Computed values

At the r²SCAN+U and PBEsol+U level, MnTiVSe4 (Cm) shows a highest polar longitudinal frequency of 315 cm-1.